DFT results

* a-SiO2 with an OH site density of 4.1 sites/nm², reaction [C6H5O3P]H* + MoO2Cl2 → [C6H5O3P]MoO2Cl* + HCl at a full inhibitor layer of phenylphosphonic acid (bound by PhPO3H2 + OH* → PC6H6O3* + H2O; 3.4 per nm²), cell footprint 1.45 nm², gas pressure set to 10 Pa: transition-state theory on optB88-vdW//r²SCAN+rVV10 (remark: not checked against measurements; one patch of a glass that a learned potential made; the slab has a lower form; with estimated vibrations) log10 of the net rate per site in s⁻¹, ignoring competing reactions (250 °C) -1.3, log10 of the net rate per site in s⁻¹, ignoring competing reactions (400 °C) -1.2, log10 of the net rate per site in s⁻¹, ignoring competing reactions (550 °C) -1.1
* bare Ru(0001), reaction TiBr4 → TiBr3* + Br* at a full inhibitor layer of (dimethylamino)trimethylsilane (bound by SiMe3(NMe2) → SiC5H14N* + ½ H2; 1.9 per nm²), 1.57 nm² cell, gas at 10 Pa: transition-state theory on optB88-vdW//r²SCAN+rVV10 (remark: not checked against measurements; from a constrained structure, not a true saddle; the adsorbed precursor is ionized, so this holds only at about one per cell; the inhibitors move aside, over an unknown barrier; the product can fall back, so it assumes a further step that takes 1 s; the top may be a constrained point on the way into the layer; with estimated vibrations) log10 of the net rate per site in s⁻¹, ignoring competing reactions (250 °C) 3.8, log10 of the net rate per site in s⁻¹, ignoring competing reactions (400 °C) 3.0, log10 of the net rate per site in s⁻¹, ignoring competing reactions (550 °C) 1.0
* clean (100) surface of TiN, reaction [C2H5S]* + Ru(EtCp)2 → EtCp* + [C2H5S]Ru(EtCp) (Ru(EtCp)2 = bis(ethylcyclopentadienyl)ruthenium) at a full inhibitor layer of diethyl disulfide (bound by Et2S2 → 2 C2H5S*; 2.8 per nm²), less one molecule per cell,, cell footprint 1.78 nm², gas pressure set to 10 Pa: transition-state theory on rev-vdW-DF2//r²SCAN+rVV10 (remark: not checked against measurements; from a constrained structure, not a true saddle; the constraint may raise the top; with estimated vibrations) log10 of the net rate per site in s⁻¹, ignoring competing reactions (150 °C) -24.2, log10 of the net rate per site in s⁻¹, ignoring competing reactions (250 °C) -19.7, log10 of the net rate per site in s⁻¹, ignoring competing reactions (350 °C) -16.7
* Ru(0001) surface covered by disordered RuO2 with 3.8 OH/nm² (Ru native-oxide model), reaction HfCl4 → HfCl3* + Cl* at a full inhibitor layer of pyridine (bound by pyridine → pyridine*; 1.9 per nm²), cell footprint 1.57 nm², gas pressure set to 10 Pa: transition-state theory on rev-vdW-DF2//r²SCAN+rVV10 (remark: not checked against measurements; an upper limit; its electronic state is in doubt; one patch of a glass that a learned potential made; the reference layer relaxed to a lower form; with estimated vibrations) log10 of the net rate per site in s⁻¹, ignoring competing reactions (150 °C) 4.2, log10 of the net rate per site in s⁻¹, ignoring competing reactions (250 °C) 4.1, log10 of the net rate per site in s⁻¹, ignoring competing reactions (350 °C) 4.0
* bare W(110), reaction LaCp3 → C15H14La* + H* (by C-H scission; LaCp3 = tris(cyclopentadienyl)lanthanum) at a full inhibitor layer of aniline (bound by aniline → C6H6N* + ½ H2; 2.7 per nm²), less one molecule per cell,, 1.48 nm² cell, gas at 10 Pa: transition-state theory on optB88-vdW//r²SCAN+rVV10 (remark: not checked against measurements; with estimated vibrations) log10 of the net rate per site in s⁻¹, ignoring competing reactions (150 °C) 4.1, log10 of the net rate per site in s⁻¹, ignoring competing reactions (250 °C) 4.1, log10 of the net rate per site in s⁻¹, ignoring competing reactions (350 °C) 4.1
* amorphous HfO2 with 6.7 OH per nm², reaction O-[C3H9Si]* + GaCl3 → O-GaCl2* + [C3H9Si]Cl at a full inhibitor layer of (dimethylamino)trimethylsilane (bound by SiMe3(NMe2) + H* → SiC3H9* + C2H7N; 2.5 per nm²), 1.19 nm² cell, gas at 10 Pa: transition-state theory on optB88-vdW//r²SCAN+rVV10 (remark: not checked against measurements; one patch of a glass that a learned potential made; with estimated vibrations) log10 of the net rate per site in s⁻¹, ignoring competing reactions (150 °C) -9.7, log10 of the net rate per site in s⁻¹, ignoring competing reactions (250 °C) -5.3, log10 of the net rate per site in s⁻¹, ignoring competing reactions (350 °C) -2.5
* clean (110) facet of Cu, reaction Ru(EtCp)2 → C14H17Ru* + H* (by C-H scission; Ru(EtCp)2 = bis(ethylcyclopentadienyl)ruthenium) at a full inhibitor layer of (dimethylamino)trimethylsilane (bound by SiMe3(NMe2) → SiC5H14N* + ½ H2; 1.9 per nm²), cell footprint 1.08 nm², gas pressure set to 10 Pa: transition-state theory on optB88-vdW//r²SCAN+rVV10 (remark: not checked against measurements; assumes that the H is carried off; with estimated vibrations) log10 of the net rate per site in s⁻¹, ignoring competing reactions (150 °C) -12.7, log10 of the net rate per site in s⁻¹, ignoring competing reactions (250 °C) -10.4, log10 of the net rate per site in s⁻¹, ignoring competing reactions (350 °C) -8.8
* Si(100)-(2×1), with one OH and one H on each dimer, and every OH on the same side of the row, reaction Si-H* + RuCp2 → Si-Ru(C5H5)* + CpH (with further changes of bonds; RuCp2 = bis(cyclopentadienyl)ruthenium), 1.18 nm² cell, gas at 10 Pa: transition-state theory on rev-vdW-DF2//r²SCAN+rVV10 (remark: this method missed its lab check on sticking probabilities; other bonds change too) log10 of the net rate per site in s⁻¹, ignoring competing reactions (150 °C) -17.6, log10 of the net rate per site in s⁻¹, ignoring competing reactions (250 °C) -14.1, log10 of the net rate per site in s⁻¹, ignoring competing reactions (350 °C) -11.7, log10 of the net rate per site in s⁻¹, ignoring competing reactions (450 °C) -9.9
* clean (111) facet of Rh, reaction [C5H14NSi]* + HfCl4 → Cl* + [C5H14NSi]HfCl3* at a full inhibitor layer of (dimethylamino)trimethylsilane (bound by SiMe3(NMe2) → SiC5H14N* + ½ H2; 2.0 per nm²), cell footprint 0.99 nm², gas pressure set to 10 Pa: transition-state theory on rev-vdW-DF2//r²SCAN+rVV10 (remark: not checked against measurements; its electronic state is in doubt; r2SCAN+rVV10's magnetism here may be an artefact; the product can fall back, so it assumes a further step that takes 1 s; with estimated vibrations) log10 of the net rate per site in s⁻¹, ignoring competing reactions (150 °C) -14.3, log10 of the net rate per site in s⁻¹, ignoring competing reactions (250 °C) -14.1, log10 of the net rate per site in s⁻¹, ignoring competing reactions (350 °C) -13.8
* a-Al2O3 with an OH site density of 7.2 sites/nm², reaction O-H* + SiMe3(NMe2) → O-SiMe3* + HNMe2 (SiMe3(NMe2) = (dimethylamino)trimethylsilane), cell footprint 1.11 nm², gas pressure set to 10 Pa: transition-state theory on optB88-vdW//r²SCAN+rVV10 (remark: r2SCAN+rVV10 missed its lab check on sticking probabilities; one patch of a glass that a learned potential made; the saddle may be that of another motion; the slab has a lower form) log10 of the net rate per site in s⁻¹, ignoring competing reactions (150 °C) 1.5, log10 of the net rate per site in s⁻¹, ignoring competing reactions (250 °C) 0.6, log10 of the net rate per site in s⁻¹, ignoring competing reactions (350 °C) 0.1
* (0001) surface of wurtzite CoO bearing 5.7 bridging OH groups per square nanometre, representing cobalt native oxide, reaction Si(nPr)(OMe)3 → Si(nPr)(OMe)2* + OMe* (Si(nPr)(OMe)3 = trimethoxy(propyl)silane), cell footprint 1.40 nm², gas pressure set to 10 Pa: transition-state theory on optB88-vdW//r²SCAN+rVV10 (remark: r2SCAN+rVV10 missed its lab check on sticking probabilities; a higher saddle may lie on the way; a lower path may exist; includes a rearrangement of the surface; the product can fall back, so it assumes a further step that takes 1 s; this method nearly closes the oxide's gap; with estimated vibrations) log10 of the net rate per site in s⁻¹, ignoring competing reactions (150 °C) 2.8, log10 of the net rate per site in s⁻¹, ignoring competing reactions (250 °C) 1.1, log10 of the net rate per site in s⁻¹, ignoring competing reactions (350 °C) -1.6, log10 of the net rate per site in s⁻¹, ignoring competing reactions (450 °C) -3.9
* amorphous WO3 slab with a surface OH density of 4.1 per nm², modeling the native oxide on tungsten, reaction C4H10O3P* + H* → C4H10 + HO3P* at a full inhibitor layer of butylphosphonic acid (bound by BuPO3H2 + OH* → PC4H10O3* + H2O; 1.4 per nm²), surface cell area 1.46 nm²: transition-state theory on optB88-vdW//r²SCAN+rVV10 (remark: r2SCAN+rVV10 missed its lab check on layers' densities and losses; a lower path may exist; one patch of a glass that a learned potential made; other bonds change too; with estimated vibrations) log10 of the net rate per site in s⁻¹, ignoring competing reactions (150 °C) -19.0, log10 of the net rate per site in s⁻¹, ignoring competing reactions (250 °C) -12.9, log10 of the net rate per site in s⁻¹, ignoring competing reactions (350 °C) -8.7, log10 of the net rate per site in s⁻¹, ignoring competing reactions (450 °C) -5.7
* amorphous Si3N4, surface groups: 4.3 NH2/nm² + 4.3 NH/nm², reaction N-H* + Ru(EtCp)2 → N-Ru(EtCp)* + EtCpH (Ru(EtCp)2 = bis(ethylcyclopentadienyl)ruthenium) at a full inhibitor layer of pinacolborane (bound by HBpin + H* → BC6H12O2* + H2; 1.7 per nm²), less one molecule per cell,, cell footprint 1.16 nm², gas pressure set to 10 Pa: transition-state theory on rev-vdW-DF2//r²SCAN+rVV10 (remark: not checked against measurements; its edge-sharing tetrahedra may be unusually reactive; one patch of a glass that a learned potential made; the slab has a lower form; with estimated vibrations) log10 of the net rate per site in s⁻¹, ignoring competing reactions (150 °C) -19.6, log10 of the net rate per site in s⁻¹, ignoring competing reactions (250 °C) -15.2, log10 of the net rate per site in s⁻¹, ignoring competing reactions (350 °C) -12.2
* hydroxylated hexagonal La2O3(0001), with 10.0 OH per nm², reaction O-H* + HfCl4 → O-HfCl3* + HCl at a full inhibitor layer of butanethiol (bound by BuSH + OH* → C4H9S* + H2O; 5.8 per nm²), 1.20 nm² cell, gas at 10 Pa: transition-state theory on optB88-vdW//r²SCAN+rVV10 (remark: not checked against measurements; a higher saddle may lie on the way; from a constrained structure, not a true saddle; other bonds change too; the slab has a lower form; the surface has many forms, and lower ones may exist; with estimated vibrations) log10 of the net rate per site in s⁻¹, ignoring competing reactions (150 °C) -22.4, log10 of the net rate per site in s⁻¹, ignoring competing reactions (250 °C) -18.2, log10 of the net rate per site in s⁻¹, ignoring competing reactions (350 °C) -15.3
* hydroxylated m-ZrO2(-111) slab carrying 4.5 bridging OH per nm², reaction O-H* + MoO2Cl2 → O-MoO2Cl* + HCl at a full inhibitor layer of butanethiol (bound by BuSH + OH* → C4H9S* + H2O; 3.0 per nm²), cell footprint 1.33 nm², gas pressure set to 10 Pa: transition-state theory on rev-vdW-DF2//r²SCAN+rVV10 (remark: not checked against measurements; from a constrained structure, not a true saddle; the products lie above the transition state; the separated products may be too high; with estimated vibrations) log10 of the net rate per site in s⁻¹, ignoring competing reactions (250 °C) 2.2, log10 of the net rate per site in s⁻¹, ignoring competing reactions (550 °C) 2.5
* amorphous MoO3 surface bearing 4.1 OH groups per square nanometer, a model of the native oxide on Mo metal, reaction Ru(EtCp)2 → C14H17Ru* + H* (by C-H scission; Ru(EtCp)2 = bis(ethylcyclopentadienyl)ruthenium) at a full inhibitor layer of bis(dimethylamino)dimethylsilane (bound by SiMe2(NMe2)2 + H* → SiC4H12N* + C2H7N; 2.0 per nm²), cell footprint 1.46 nm², gas pressure set to 10 Pa: transition-state theory on r²SCAN+rVV10 (remark: not checked against measurements; a structure isn't fully relaxed; from a constrained structure, not a true saddle; one patch of a glass that a learned potential made; the product can fall back, so it assumes a further step that takes 1 s; with estimated vibrations) log10 of the net rate per site in s⁻¹, ignoring competing reactions (150 °C) -14.7, log10 of the net rate per site in s⁻¹, ignoring competing reactions (250 °C) -12.2, log10 of the net rate per site in s⁻¹, ignoring competing reactions (350 °C) -12.1